surface-bound CHCHCHCC on silicon-terminated NbSi<sub>2</sub>(10-12) by rev-vdW-DF2 => net Bader charge of the adsorbate -3.39 e, ΔΦ (after minus before adsorption) at one adsorbate per 1.53 nm² -0.27 eV, maximum harmonic vibrational wavenumber of the adsorbate 2990 cm^-1
NH<sub>2</sub> adsorbed on the hydroxylated monoclinic HfO<sub>2</sub> (001) surface (7.6 bridging OH/nm²), adsorbed as the whole molecule, 0.95 per square nanometre by r²SCAN+rVV10 => net Bader charge of the adsorbate -0.05 e, ΔE<sub>vac</sub> on adsorption -0.51 eV, absolute Hirshfeld spin moment of the adsorbate 0.79 μ_B
InMe3 adsorbed on α-cristobalite SiO2(101) with 4.9 F per nm², coverage 0.61 per nm², intact by r²SCAN+rVV10 => net Bader charge of the adsorbate 0.03 e, ΔE<sub>vac</sub> on adsorption 0.00 eV
Si adatom on Cu(111) by rev-vdW-DF2 => net Bader charge of the adsorbate 0.30 e, ΔΦ (after minus before adsorption) at one adsorbate per 0.9 nm² -0.01 eV, maximum harmonic vibrational wavenumber of the adsorbate 292 cm^-1
Mo(C2H4)Cl4 adsorbed on Mo(110) by rev-vdW-DF2 (remark: some starts fell apart, so it may be short-lived) => net Bader charge of the adsorbate -1.72 e, ΔΦ (after minus before adsorption) at one adsorbate per 1.12 nm² -0.58 eV, maximum harmonic vibrational wavenumber of the adsorbate 3135 cm^-1
CH<sub>3</sub>NHC adsorbed on the W(110) surface by rev-vdW-DF2 => net Bader charge of the adsorbate -0.87 e, ΔΦ (after minus before adsorption) at one adsorbate per 1.14 nm² -0.71 eV, maximum harmonic vibrational wavenumber of the adsorbate 3355 cm^-1
O<sub>2</sub> on the bare InP(110) surface, adsorbed as the whole molecule, 0.68 per square nanometre by r²SCAN+rVV10 (remark: a bond of the surface opens) => net Bader charge of the adsorbate -1.58 e, ΔE<sub>vac</sub> on adsorption 0.08 eV, absolute Hirshfeld spin moment of the adsorbate 0.00 μ_B
HCOO adsorbed on Ru(0001) precovered with 0.6 cymene per nm², 1.59 nm² cell, cymene: p-cymene by rev-vdW-DF2 => net Bader charge of the adsorbate -0.63 e, work function change upon adsorption, ΔΦ -0.13 eV, maximum harmonic vibrational wavenumber of the adsorbate 2928 cm^-1
BN* on Si-terminated t-WSi<sub>2</sub>(112) by rev-vdW-DF2 (remark: the surface itself rearranges) => net Bader charge of the adsorbate -1.70 e, ΔΦ (after minus before adsorption) at one adsorbate per 1.24 nm² 0.00 eV, maximum harmonic vibrational wavenumber of the adsorbate 1310 cm^-1
CH<sub>2</sub>N on Al/Co-terminated CoAl(110) by rev-vdW-DF2 => net Bader charge of the adsorbate -1.03 e, ΔΦ (after minus before adsorption) at one adsorbate per 0.91 nm² -0.28 eV, maximum harmonic vibrational wavenumber of the adsorbate 3034 cm^-1
Ir(C<sub>2</sub>H<sub>5</sub>)Cl<sub>2</sub> adsorbed on the Ir(111) surface by rev-vdW-DF2 (remark: some starts fell apart, so it may be short-lived) => net Bader charge of the adsorbate -0.30 e, ΔΦ (after minus before adsorption) at one adsorbate per 1.03 nm² -0.72 eV, maximum harmonic vibrational wavenumber of the adsorbate 3020 cm^-1
CO adsorbed on Cl-terminated Ge(100)-(2×1) with one Cl per dimer atom, adsorbed as the whole molecule, 0.78 per square nanometre by r²SCAN+rVV10 => net Bader charge of the adsorbate 0.00 e, ΔE<sub>vac</sub> on adsorption -0.01 eV
O<sub>3</sub> adsorbate on a bare β-Ga<sub>2</sub>O<sub>3</sub>(010) slab, adsorbed as the whole molecule, 0.73 per square nanometre by r²SCAN+rVV10 (remark: the program warned about an electronic state; the gap nearly closes, so it's sensitive to the cell and method; the surface is metastable, as it has a lower form) => net Bader charge of the adsorbate -0.71 e, ΔE<sub>vac</sub> on adsorption 0.23 eV, absolute Hirshfeld spin moment of the adsorbate 0.92 μ_B
O-precovered Rh(111) (6.0 O per nm²) with adsorbed CCHCHC, in-plane cell area 1.01 nm² by rev-vdW-DF2 => net Bader charge of the adsorbate -0.50 e, work function change upon adsorption, ΔΦ -0.60 eV, maximum harmonic vibrational wavenumber of the adsorbate 3081 cm^-1
TiNF<sub>3</sub> on N/Ti-terminated TiN(100) by rev-vdW-DF2 => net Bader charge of the adsorbate -1.39 e, ΔΦ (after minus before adsorption) at one adsorbate per 1.07 nm² 0.99 eV, maximum harmonic vibrational wavenumber of the adsorbate 776 cm^-1
NiCp2 adsorbed on bare cubic TaN(100), distorted, adsorbed as the whole molecule, 0.65 per square nanometre by r²SCAN+rVV10 (remark: partly dissociated, with a bond stretched by over 18%; the thin slab distorts; the surface is metastable, as it has a lower form) => net Bader charge of the adsorbate -0.94 e, adsorption-induced work function change -0.12 eV, absolute Hirshfeld spin moment of the adsorbate 0.02 μ_B